formula	case	theory	ionization energy [eV]	observed
(101̄0) 6H-zinc monosulfide surface	4.4 Å thick film	DFT-PBE	4.96	ZnS (phase not stated): ionisation energy = 7.5 eV